Calculated properties

We ran r2SCAN on MgMn4Ge3 (P4/nmm) and found that its density is 5.81 g/cm³, its energy above competing phases is 54 meV/atom, its cohesive energy is 3.46 eV/atom and its states at Fermi level is 0.37 per eV per atom.

We ran r2SCAN on HfAl4GeSb (P4/nmm) and found that its density is 6.13 g/cm³, its energy above competing phases is 259 meV/atom, its cohesive energy is 3.95 eV/atom and its states at Fermi level is 0.43 per eV per atom.

We ran r²SCAN+rVV10 on a (103)-oriented surface of Hg$_{2}$AuIrRh$_{2}$Y$_{2}$ (No. 47) and found that its surface energy is 1.72 J/m2.

We ran r2SCAN on WTiN$_{2}$ (No. 44) and found that its shear modulus is 262 GPa and its Young's modulus is 631 GPa.